Q: What does PBEsol give for ZnSO4 in F-43m, no. 216 (P = 4.5 GPa)?
A: The conduction-band effective mass is 0.52 mₑ.